{"compound": "SnTiMoS5Se", "space_group": "Cm", "method": "SCAN", "density of states within about 0.4 eV of the Fermi level [states/eV per atom]": 0.434}